Computed values

We ran DFT-r2SCAN on MoSi63 in P-43m and found that its K0 is 96 GPa. We ran DFT-r2SCAN on BeAlVO4 in Pnma and found that its formation energy is -2.98 eV/atom.